Simulation summary

## alpha-tin monoxide [No. 129], Zn_{i} center
DD-RSH-CAM + a hydrogenic model with r²SCAN's band mass results
remark: an unsure finite-size correction; a lower state may be missing; the host's gap may be too wide; this method missed its lab check
transition level above valence band (+2/+1): 0.46 eV
transition level below conduction band (+2/+1): 0.04 eV
transition level above valence band (+1/0): 0.49 eV
transition level below conduction band (+1/0): 0.01 eV

## amorphous SiO2 with 4.1 OH per 100 Å² of surface, reaction O-H* + Ru(tmm)(CO)3 → O-Ru(CO)3(tmm·H)* (Ru(tmm)(CO)3 = tricarbonyl(trimethylenemethane)ruthenium) at a full inhibitor layer of butyl(dimethylamino)dimethylsilane (bound by SiMe2(nBu)(NMe2) + H* → SiC6H15* + C2H7N; 2.1 per nm²), 1.45 nm² cell
HSE06-D3(BJ)//r²SCAN+rVV10 results
remark: not checked against measurements; one patch of a glass that a learned potential made; the slab has a lower form
reaction energy (from the separated reactants to the adsorbed products): 0.30 eV

## θ-CuAl2/O/θ-CuAl2 stack ((110) leads, Al-terminated bottom lead, Al2-terminated top lead, 14.7 O atoms/nm²), listed from the bottom up, close-packed rows parallel
r²SCAN results
remark: this method missed its lab check; an idealized interface; the parted faces rebuild; a lower structure may exist
work of separation (at the weakest cut): 1.54 J/m²

## a shorted capacitor of tetragonal (P4mm) PbTiO3 (001) between RuO2-ended SrRuO3(001) electrodes, 13 cation planes thick, ending in PbO, cubic perovskite SrRuO3 strained to fit the film, abrupt single-domain model, at the interface that the polarization points toward
r²SCAN+rVV10 results
remark: not checked against measurements
distance from the film's outermost cations to the electrode's first plane: 1.76 Å
buckling of the electrode's first plane: 0.10 Å
Bader charge of the nearer half of the electrode: -2.58 e/nm²
mean Bader charge of the film's outermost O: -1.17 e
greatest height of the film's O beyond its outermost cations: -0.27 Å